* zinc sulfide ZnS (space group P3m1, trigonal), (10-10) biaxial strain, ε = -1.5%: HSE06 computed electronic band gap 3.37 eV; vs experiment: unstrained ZnS (phase not stated): band gap = 3.54 eV (300 K, direct)
* B4PAsSb2 (space group Pmm2), at 6 GPa: rev-vdW-DF2 (remark: without LO-TO splitting) maximum zone-center phonon frequency (no LO-TO splitting) 720 cm^-1
* Ti4Fe (space group I4/m): PBEsol DOS within ~0.2 eV of E_F 1.300 states/eV per atom, isotropic shear modulus μ (Hill approximation) 53.59 GPa, modulus of elasticity (Hill average) 142.4 GPa, c11 211.4 GPa, c12 107.9 GPa, c13 92.53 GPa
* B2NSb (space group R3m, rhombohedral): PET-OMat-S (machine-learned potential) (remark: without LO-TO splitting) maximum zone-center phonon frequency (no LO-TO splitting) 1078 cm^-1